Simulation summary

## MgRu₂O₆ (space group No. 136), (1 1 0) surface
r2SCAN results
work function φ: 6.61 eV